PBEsol on r2SCAN geometries predicts that an Sb atom dissolved interstitially in amorphous MoN (relaxed from the largest voids, site-averaged) (remark: the same calculation in r2SCAN missed its lab check; a learned potential made the glass; some hops end in hardly any well; an estimate, as the glass settled further at some sites; single hops understate the barrier to diffusion) has a saddle-point energy of the lowest-barrier hop relative to bulk Sb of 3.77 eV. RPBE on r2SCAN geometries predicts that an Sn atom dissolved interstitially in amorphous Ir₄₅Ta₅₅ (relaxed from the largest voids, site-averaged) (remark: not checked against measurements; a learned potential made the glass; other atoms move most in some hops) has a saddle-point energy of the lowest-barrier hop relative to bulk Sn of 2.40 eV. RPBE on r2SCAN geometries gives an Sb atom dissolved interstitially in amorphous W₂C (relaxed from the largest voids, site-averaged) (remark: the same calculation in r2SCAN missed its lab check; a learned potential made the glass; other atoms move most in some hops; an estimate, as the glass settled further at some sites; single hops understate the barrier to diffusion) a saddle-point energy of the lowest-barrier hop relative to bulk Sb of 4.89 eV. PBEsol on r2SCAN geometries gives an Hf atom dissolved interstitially in amorphous W₃₉Si₂₃N₃₈ (relaxed from the largest voids, site-averaged) (remark: the same calculation in r2SCAN missed its lab check; a learned potential made the glass; the glass settled further at some sites; other atoms move most in some hops; some hops don't start from their lowest state; an estimate, as the glass settled further at some sites; single hops understate the barrier to diffusion) a saddle-point energy of the lowest-barrier hop relative to bulk Hf of -0.21 eV. PBEsol on r2SCAN geometries gives an Pd atom dissolved interstitially in amorphous TiB₂ (relaxed from the largest voids, site-averaged) (remark: the same calculation in r2SCAN missed its lab check; a learned potential made the glass; the glass settled further at some sites; an estimate, as the glass settled further at some sites; single hops understate the barrier to diffusion) a saddle-point energy of the lowest-barrier hop relative to bulk Pd of 1.32 eV. RPBE on r2SCAN geometries gives an extra In atom in amorphous WN (relaxed from the largest voids, mean over sites) (remark: the same calculation in r2SCAN missed its lab check; a learned potential made the glass; the glass settled further at some sites; an estimate, as the glass settled further at some sites; other atoms move most in some hops; single hops understate the barrier to diffusion) a saddle-point energy of the lowest-barrier hop relative to bulk In of 4.24 eV. PBEsol on r2SCAN geometries gives an Ta atom dissolved interstitially in amorphous TiN (relaxed from the largest voids, site-averaged) (remark: the same calculation in r2SCAN missed its lab check; a learned potential made the glass; a lower path may be missing; an estimate, as the glass settled further at some sites; single hops understate the barrier to diffusion) a saddle-point energy of the lowest-barrier hop relative to bulk Ta of 1.62 eV. PBEsol on r2SCAN geometries gives an Pt atom dissolved interstitially in amorphous Ta₃₉Al₁₄N₄₇ (relaxed from the largest voids, site-averaged) (remark: the same calculation in r2SCAN missed its lab check; a learned potential made the glass; an estimate, as the glass settled further at some sites; other atoms move most in some hops; single hops understate the barrier to diffusion) a saddle-point energy of the lowest-barrier hop relative to bulk Pt of 2.22 eV.